First-principles data

Crystal & Symmetry & Method & Remark & Result \\
\hline
ZrTiMo$_2$Si$_4$ & Pmm2 & optB88-vdW & - & density of states within about 0.2 eV of the Fermi level 0.674 states/eV per atom \\
MgZnCu & Imma & PBE+D3(BJ) & - & density of states within about 0.2 eV of the Fermi level 0.232 states/eV per atom \\
Al3PNSb & P3m1 & DFT (PBE) & - & density of states within about 0.2 eV of the Fermi level 0.289 states/eV per atom; shear modulus (Hill average) 23.58 GPa; Young's modulus (Hill average) 63.62 GPa; elastic constant C11 88.18 GPa; elastic constant C12 46.46 GPa; elastic constant C13 57.67 GPa \\
palladium monosilicide & Pmmn & DFT (r2SCAN) & - & density of states within about 0.2 eV of the Fermi level 0.227 states/eV per atom; mean Fermi velocity 7.703 10⁵ m/s; shear modulus (Hill average) 59.31 GPa; Young's modulus (Hill average) 158.9 GPa; Poisson's ratio (Hill average) 0.340; longitudinal speed of sound in a polycrystal 5.576 km/s \\
NbRh & Pmma & SCAN & - & density of states within about 0.2 eV of the Fermi level 0.898 states/eV per atom; mean Fermi velocity 4.234 10⁵ m/s \\
BaCd$_2$Sb$_2$ & P-3m1 & vdW-DF & - & density of states within about 0.2 eV of the Fermi level 0.069 states/eV per atom; shear modulus (Hill average) 15.35 GPa; Young's modulus (Hill average) 39.84 GPa; elastic constant C11 59.22 GPa; elastic constant C12 20.72 GPa; elastic constant C13 20.82 GPa \\
CdBe$_5$Sb$_4$ & P-42m & BLYP & doubtful & density of states within about 0.2 eV of the Fermi level 0.155 states/eV per atom \\
NbPtTe$_4$ & C2/m & vdW-DF2 & doubtful: it relaxed to a cell whose proportions differ from the given one's by over 8% & density of states within about 0.2 eV of the Fermi level 0.737 states/eV per atom \\
Sr$_2$BiTaO$_6$ & P4/mmm & DFT (PBEsol) & - & density of states within about 0.2 eV of the Fermi level 0.111 states/eV per atom \\
HfNbCN & P4/mmm & DFT (PBEsol) & - & density of states within about 0.2 eV of the Fermi level 0.349 states/eV per atom; mean Fermi velocity 8.040 10⁵ m/s \\
Ge$_2$PbC$_3$ & P3m1 & DFT-LDA & - & density of states within about 0.2 eV of the Fermi level 0.157 states/eV per atom \\
Pd3RuGe2Si2 & Pm & DFT (PBE) & - & density of states within about 0.2 eV of the Fermi level 0.323 states/eV per atom \\
YNi$_2$Ge$_2$ & I4/mmm & DFT (r2SCAN) & - & density of states within about 0.2 eV of the Fermi level 0.622 states/eV per atom \\
NiSbSe4 & P2/m & RPBE & - & density of states within about 0.2 eV of the Fermi level 0.482 states/eV per atom \\
NiIn$_2$SnO$_6$ & P-6m2 & vdW-DF2 & - & density of states within about 0.2 eV of the Fermi level 0.132 states/eV per atom \\
V$_3$Mn$_3$Sn$_2$ & Pm & DFT (r2SCAN) & doubtful & density of states within about 0.2 eV of the Fermi level 0.682 states/eV per atom; spin polarisation near the Fermi level 9.85 %; largest spin moment on one atom 2.955 μB \\